First-principles data

## TiCoIr (Imma, orthorhombic)
r²SCAN results
E_form: -0.40 eV atom⁻¹

## Ba4MnNi3As4N2 (P1, triclinic)
MACE-MPA-0 (machine-learned potential) results
Debye temperature (elastic): 229.5 K

## ZrCuGa (Imm2, orthorhombic), V_Ga[0], 24 atoms per supercell, pure elements as reference
r²SCAN results
defect formation enthalpy ΔHf: 3.13 eV

## Sr2ScSbO6 (C2/m, monoclinic), Bi_Sb, 1 of 4 replaced
r²SCAN results
remark: doubtful
substitutional energy: 3.07 eV